amorphous InGaZnO4 (cooled at 3 K/ps), In atom (bonded to 4 O and 1 H; to 5 O without the defect; 1.74 Å from the defect) at an O vacancy holding one H (charge +1; as H on metal; the missing O was bonded to 1 In, 1 Ga and 1 Zn; nearest metals In at 1.7 Å, Ga at 2.1 Å, Zn at 2.2 Å, Zn at 2.8 Å and Ga at 3.0 Å) by HSE06 on r2SCAN geometries (remark: such values missed their lab check, which had only other elements; a learned potential made the glass) -> indium-115 quadrupolar coupling C_Q 369 MHz